Calculated properties

- B20 ruthenium monosilicide: DFT-r2SCAN ΔH_f -0.7 eV/atom; vs lab value: RuSi (phase not stated): formation enthalpy = -67 kJ/mol (298 K)
- monoclinic ScMo2Cr (space group P2/m, no. 10), -2% (100) biaxial strain: DFT-PBEsol V/N 15 A^3/atom
- monoclinic MnNiP2S6 (space group C2, no. 5), +2.4% (001) biaxial strain: DFT-PBE largest atomic spin magnetic moment 4.057 μ_B
- Hf2ZrTiSi4 (space group Pmm2): DFT-r2SCAN ΔH_f -0.5 eV/atom
- trigonal PtCu2Al6 (space group P-3m1, no. 164): PET-OMat-S (machine-learned potential) elastic tensor component C44 36.78 GPa, Poisson's ratio (Voigt–Reuss–Hill average) 0.327, longitudinal wave speed c_L in a polycrystal 5.364 km s⁻¹, polycrystalline transverse sound velocity 2.720 km s⁻¹, Debye temperature from elastic constants 356.0 K
- Pd2Si (space group Fm-3m), +1.5% biaxial strain in the (001) plane: DFT-PBE lowest Γ-point phonon frequency excluding acoustic modes (imaginary reported as negative) 168.1 1/cm
- tetragonal ZnCdSnO3 (space group P4mm, no. 99): r2SCAN+rVV10 V/N 15 A^3/atom
- trigonal MnNbAs2 (space group P-3m1, no. 164), +1% (0001) biaxial strain: DFT-PBEsol net magnetization 0.5 μB/atom